Calculations on the initial uptake of bis(acetylacetonato)dioxomolybdenum with no inhibitor on bare Mo(110) surface against an AlN(0001) surface with mixed NH2/NH3 termination, three NH2 for every NH3 on the top Al atoms (precursor pressure of 10 Pa) with transition-state theory on rev-vdW-DF2//r2SCAN+rVV10 (no better than guessing on published processes) (remark: this method missed its lab check on sticking probabilities; first steps on ideal surfaces, not a film's selectivity; the limits are for a further step that takes 1 s or no time; this approach missed its lab check on selectivity; uptake on AlN may be too high; uptake on Mo(110) may be too high) yield a lower limit of the common logarithm of the Mo(110)-to-AlN uptake-rate ratio at 150 °C of 13.8, a lower limit of the common logarithm of the Mo(110)-to-AlN uptake-rate ratio at 250 °C of 12.7, a lower limit of the common logarithm of the Mo(110)-to-AlN uptake-rate ratio at 350 °C of 11.9, a log10(uptake rate on Mo(110) / uptake rate on AlN) at 150 °C, upper limit of 17.0, a log10(uptake rate on Mo(110) / uptake rate on AlN) at 250 °C, upper limit of 17.5 and a log10(uptake rate on Mo(110) / uptake rate on AlN) at 350 °C, upper limit of 15.9.